DFT results

Within r2SCAN, the 237Np Mössbauer spectrum of Ra2MnNpO6 (space group Fm-3m) is found to have an isomer shift against NpAl2 (Np) of -55 mm/s and a quadrupole coupling (Np) of 0.00 mm/s.

Within r2SCAN, the Mössbauer hyperfine parameters of 237Np in orthorhombic KNa₂NpO₅ (space group Immm) is found to have an isomer shift against NpAl2 (Np) of -83 mm/s, a quadrupole coupling (Np) of -108.25 mm/s, a field gradient Vzz (Np) of -55.3 ×10²¹ V/m² and a field gradient's asymmetry (Np) of 0.00.

Within r2SCAN+rVV10, the Mössbauer hyperfine parameters of 237Np in tetragonal PrNpO₂I₂ (space group P4mm) is found to have an isomer shift against NpAl2 (Np) of 24 mm/s.

The Mössbauer hyperfine parameters of 237Np in triclinic K₃NpMo₂O₁₀ (space group P1̄) was studied in r2SCAN, where its isomer shift against NpAl2 (Np) equals -22 mm/s.

The 237Np Mössbauer spectrum of CaNpRh5P2 (space group P4/mmm) was studied in r2SCAN, where its isomer shift against NpAl2 (Np) equals -30 mm/s.

Within r2SCAN+rVV10, the Mössbauer hyperfine parameters of 237Np in monoclinic CuNpI₆ (space group C2/m) is found to have an isomer shift against NpAl2 (Np) of 2 mm/s.

Within r2SCAN, the 237Np Mössbauer spectrum of KNp(AsO4)2 (space group C2/m) is found to have an isomer shift against NpAl2 (Np) of -36 mm/s.

The Mössbauer hyperfine parameters of 237Np in monoclinic K₃NpSn₂S₆ (space group C2/m) was studied in r2SCAN+rVV10, where its isomer shift against NpAl2 (Np) equals -5 mm/s.

Within r2SCAN+rVV10, the 237Np Mössbauer spectrum of Rb2GaNpS5 (space group Cmc21) is found to have an isomer shift against NpAl2 (Np) of -19 mm/s.

Within r2SCAN, the 237Np Mössbauer spectrum of Ba2NpNbO6 (space group C2/m) is found to have an isomer shift against NpAl2 (Np) of 18 mm/s.

Within r2SCAN+rVV10, the Mössbauer hyperfine parameters of 237Np in monoclinic Rb₂Au₂NpTe₄ (space group C2/m) is found to have an isomer shift against NpAl2 (Np) of 18 mm/s.

Within r2SCAN, the Mössbauer hyperfine parameters of 237Np in triclinic KNaNp₂Br₈ (space group P1̄) is found to have an isomer shift against NpAl2 (Np) of 30 mm/s.